Simulation summary

CaOCl, neutral vacancy on the oxygen sublattice (VO) in a sheet, 24-atom supercell | r²SCAN+D3(BJ)-ATM | EA: 3.80 eV
Mg2CdZnTe4 (space group R3m) | r²SCAN | average volume per atom: 32.8 Å³/atom
Ag2Sn3Se8 (space group C2/m) | GGA-PBEsol | theoretical gap between the highest occupied and lowest unoccupied levels: 0.000 eV
TiWO5 (space group Cm), (010) surface, 3.8 Å film | HSE | E_vac − E_VBM: 7.88 eV
FrAgGeF6 (space group P312), neutral Ag interstitial, 27-atom cell | r²SCANh | theoretical maximum gap around the Fermi energy: 2.200 eV | theoretical gap between the highest occupied and lowest unoccupied levels: 0.775 eV | net spin magnetisation per cell: 0.998 μ_B | largest atomic spin magnetic moment: 0.314 μ_B
Ba3Sr3Ca (space group P63/m), sodium dopant on a calcium site (NaCa), doped with 25% sodium | r²SCAN+rVV10+SOC | N(E) within ~0.4 eV of E_F: 1.439 states/eV per atom
Zr3RhGa5 (space group P-62m), (10-10) surface, 11.4 Å film | r²SCAN | average nearest-neighbor distance ⟨d_NN⟩: 2.606 Å | film thickness t from the outermost nuclear positions: 10.07 Å | min. internuclear distance: 2.514 Å
CsRbBr2F12 (space group R-3m) | GGA-PBEsol (remark: doubtful) | effective mass of electrons: 3.24 m0
Co3NiSi8 (space group P4/mmm), bismuth dopant on a silicon site (BiSi) (next to 2 Co and 2 Ni), site fraction 1/32 | HSE12 | N(E) within ~0.4 eV of E_F: 0.187 states/eV per atom
La2PtSi (space group P21/m) | vdW-DF3-opt1 | average volume per atom: 25.1 Å³/atom
ordered PbS0.5Te0.5 (space group Pmc21), bismuth dopant on a lead site (BiPb) (6-fold site), site fraction 1/16 | HSE | energy of substitution: 1.18 eV
Ga7P3As4 (space group Imm2), neutral vacancy on the arsenic sublattice (VAs) (site 1 of 4), pure-element reservoirs, 28-atom supercell | MACE-MPA-0 (machine-learned potential) | defect formation energy: 2.64 eV
Nb3Si2 (space group P4/mbm) | GAM | N(E) within ~0.4 eV of E_F: 0.604 states/eV per atom
KO (space group Cmce) | GGA-PBEsol | E_f: -1.11 eV per atom [measured: formation enthalpy -495.8 kJ/mol for K2O2 (298 K)]
BaMg2AuZn (space group I4mm), (100) surface, 4.5-Å-thick slab | PET-OMat-S (machine-learned potential) | surface formation energy: 0.57 J/m²
ZnSiO3 (space group R3m), nitrogen dopant on an oxygen site (NO) (site 1 of 3), doped with 8.33% nitrogen | GW (G₀W₀@r²SCAN) | theoretical maximum gap around the Fermi energy: 2.674 eV | theoretical gap between the highest occupied and lowest unoccupied levels: 2.674 eV